Crystal; Functional; Remark; Common logarithm of an upper bound on the high-pressure-limit rate constant in s⁻¹ at 200 °C; Common logarithm of an upper bound on the high-pressure-limit rate constant in s⁻¹ at 300 °C; Common logarithm of an upper bound on the high-pressure-limit rate constant in s⁻¹ at 400 °C
gas-phase reaction TeMe(NMe2) → TeMe + NMe2; a collision-limit estimate on PBE0-D3(BJ); "not checked against measurements; spin-orbit coupling is treated only roughly"; 1.0; 4.1; 6.3